At the r²SCAN+rVV10 level, SnBi in P63/mmc shows a bulk modulus B of 28 GPa.